Calculated properties

SrSHCl in C2/m by r2SCAN+rVV10 → conduction-band effective mass at 2° from the c axis 0.69 m0, electron effective mass along b 1.0 m0, electron effective mass at 2° from the normal to the bc plane 1.3 m0
SnSb<sub>4</sub>O<sub>12</sub> in I4/mmm by r²SCAN → m<sub>e</sub>* (∥ ab) 0.35 m0, conduction-band effective mass along c 0.29 m0
LiNd4AgO8 in Cmmm by r²SCAN → electron m* (∥ a) 0.83 m0, conduction-band effective mass along c 0.83 m0
MnCu<sub>2</sub>I<sub>4</sub> in P-42m by r2SCAN+U+rVV10 → m<sub>e</sub>* (∥ ab) 0.58 m0, conduction-band effective mass along c 1.0 m0
Pr<sub>4</sub>Se<sub>3</sub>O<sub>10</sub>F<sub>6</sub> in C2/c by r²SCAN → electron effective mass along b 1.6 m0, conduction-band effective mass along c 1.8 m0
Mo<sub>2</sub>ScBi<sub>3</sub>O<sub>12</sub> in C2/c by r²SCAN → conduction-band effective mass at 2° from the c axis 1.5 m0, electron effective mass at 2° from the normal to the bc plane 9.9 m0, electron effective mass along b 12 m0
Na2CaPbCl8 in P2/m by r2SCAN+rVV10 → electron effective mass along a direction 2° from [101] 0.85 m0, electron effective mass along b 1.4 m0, effective electron mass m*<sub>e</sub> (∥ [10−1]) 2.0 m0
InFeO<sub>3</sub> in R-3 by r2SCAN+U → m<sub>e</sub>* (∥ ab) 3.2 m0
KCs<sub>2</sub>Sb<sub>2</sub>Cl<sub>9</sub> in P-3m1 by r2SCAN+rVV10 → m<sub>e</sub>* (∥ ab) 0.86 m0, conduction-band effective mass along c 0.64 m0
C<sub>8</sub>H<sub>9</sub>IO<sub>2</sub> in Cmc2<sub>1</sub> by r2SCAN+rVV10 → electron effective mass along b 2.5 m0, electron m* (∥ a) 3.2 m0, conduction-band effective mass along c 7.0 m0
ReCa<sub>2</sub>NaO<sub>6</sub> in P2<sub>1</sub>/c by r²SCAN → electron effective mass along b 1.6 m0, electron effective mass m<sub>e</sub>* at 10° from a 1.6 m0, electron mass 10° off the ab-plane normal 2.8 m0
Rb2CdU3S8 in R3m by r2SCAN+rVV10 → m<sub>e</sub>* (∥ ab) 1.8 m0